Calculated properties

According to HSE06 ΔSCF on r2SCAN geometries, an In atom (with a share of the trapped electrons; neighbours O at 2.12, 2.14, 2.20, 2.24 and 2.36 Å; nearest metal Ga at 3.08 Å; 2.83 Å from the defect) at interstitial H (charge -1; as a hydroxyl; nearest metals In at 2.5 Å, Ga at 2.7 Å, In at 2.8 Å, In at 2.8 Å and Ga at 2.9 Å) in amorphous In-Ga mixed oxide with a molar In-to-Ga ratio of 2:1 (remark: not checked against measurements; a learned potential made the glass; it may ionize in a larger cell; metals trap two of the electrons, and in HSE06 such forms are almost never as stable as charge +1; includes a lasting rearrangement of the glass; without the cell's charged background, about 0.2 eV higher per unit of positive charge) has a core-level In 3d binding-energy shift (relative to its element's mean in the defect-free film) of -0.20 eV.
According to r2SCAN+rVV10 on rev-vdW-DF2 geometries, an ordered monolayer of the thiol C2H6S (R-SH → RS* + ½ H2, R = ethyl) on bare (111)-oriented platinum surface (surface density 5 molecules per nm², 1 in each cell) (remark: this kind of calculation missed its lab check; such changes were mostly too negative) has a change in work function on coating of -2.36 eV.
According to HSE06 hybrid DFT, a W atom occupying a Hf lattice site in ordered Hf0.5Zr0.5O2 (space group P-1) (alloy with ordered site occupancies) (remark: spin-orbit coupling matters here, and is left out; less sure for a partly filled d or f shell; a charge may not be stable; the carriers may be the host's own; the host's gap may be too narrow) has a transition level above valence band (-1/-3) of 5.33 eV, a transition level below conduction band (-1/-3) of 0.12 eV, a transition level above valence band (-3/-4) of 5.36 eV and a transition level below conduction band (-3/-4) of 0.09 eV.
At the HSE06 on r2SCAN geometries level, an O atom (bonded to 2 Ga and 1 Zn at 1.82 to 1.99 Å) in amorphous Ga-Zn mixed oxide with a molar Ga-to-Zn ratio of 5:1 (pristine structure from quench run 6) (remark: such values missed their lab check; a learned potential made the glass) shows a quadrupole coupling C_Q of ¹⁷O of 6.41 MHz.
At the optB86b-vdW on r2SCAN geometries level, platinum impurity atoms dissolved in niobium disilicide (space group P6222) (chemical potentials bounded by the elemental phases or spontaneous vacancy formation, competing compounds not considered) (remark: the same calculation in r2SCAN missed its lab check) shows an equilibrium activation energy of diffusion by Si vacancies, from its most stable site (Nb-rich) of 2.16 eV and an equilibrium activation energy of diffusion by Si vacancies, from its most stable site (Si-rich) of 3.63 eV.
According to HSE06 hybrid DFT, an ordinary Si-Si bond with an additional hydrogen atom close to the interface between SiO2 and fully relaxed Si0.5Ge0.5(001) (0.7 Å from interface 2 on the Si0.5Ge0.5 side) (remark: one site in one model) has a net spin moment (charge state +1) of 0.00 μB, a length of the H atom's shortest bond, to Si (charge state +1) of 1.649 Å and an intrinsic atomic orbital (IAO) charge of the H atom (charge state +1) of -0.18 e.
At the rev-vdW-DF2 level, the band of the bend of OH bonded to Si (mixed with the motion of the slab's own bonds; the 3rd highest in wavenumber of 3 such; one mode per cell) at the reacting site after the step Ge-O-H* + HfCl4 → Ge-O-HfCl3* + HCl (earlier: GeCl4 binds at O-H and loses Cl as HCl, then H2O replaces the grafted group's Cl with OH, releasing HCl (three times)) on α-cristobalite SiO2(101) with a single-silanol density of 4.9 nm⁻² (simulation cell of 1.6 nm²) (remark: not checked against measurements; the product may have lower forms; less sure, as it couples to atoms that were held) shows an infrared intensity (per cell, field normal to the surface) of 62 km/mol.
At the harmonic transition-state theory on RPBE//rev-vdW-DF2 level, NHNH(ads) → 2 NH(ads) on Rh(100) shows a log10 of the forward rate constant in s⁻¹ (200 °C) of 5.4, a log10 of the forward rate constant in s⁻¹ (300 °C) of 6.8, a log10 of the forward rate constant in s⁻¹ (400 °C) of 7.8, a log10 of the backward rate constant in s⁻¹ (300 °C, per site at unit coverages) of -2.6 and a log10 of the reaction probability per collision from the gas (300 °C) of 0.0.
At the r2SCAN meta-GGA level, an In atom (bonded to 6 O; 3.62 Å from the defect) at an O vacancy (charge +2; the missing O was bonded to 1 In and 2 Ga; nearest metals In at 2.4 Å, Ga at 2.5 Å, Ga at 2.6 Å, Ga at 2.8 Å and Ga at 3.2 Å) in amorphous In-Ga oxide (In:Ga = 1:2) (remark: such values missed their lab check, which had only other elements; a learned potential made the glass; includes a lasting rearrangement of the glass) shows a quadrupole coupling C_Q of ¹¹⁵In of 227 MHz and a field-gradient asymmetry η of 0.07.
According to r2SCAN meta-GGA, zinc-blende SiC (3C, F-43m) with 3.12% Ti substitution on the C sublattice (1.5×10²¹ dopants/cm³) (periodic array of neutral dopants, at the undoped r2SCAN lattice, a competing form, site symmetry -43m) (remark: not checked against measurements) has an energy relative to the preferred form with site symmetry 3m of 2.85 eV, a mean nearest-neighbor distance of Ti of 2.296 Å and a displacement of Ti from the lattice site of 0.00 Å.
At the LDA on PBEsol geometries level, randomly placed Al atoms on Co sites in CoAl (space group Pm-3m) (6.1 per 100 lattice sites, or 12% of the Co sites, begun with parallel moments) shows a mean size of an atom's magnetic moment of 0.00 μB and a largest size of an atom's magnetic moment of 0.03 μB.
According to r2SCAN meta-GGA, In hopping between interstitial positions in zirconium nitride (space group Fm-3m) (remark: not checked against measurements) has a migration barrier (in all three dimensions) of 2.76 eV, a solution energy at the highest saddle (against bulk In) of 14.96 eV, an energy of the true interstitial above the lowest form, where it takes a host atom's site of 2.17 eV and a migration barrier as a true interstitial, never resting on a host atom's site of 0.59 eV.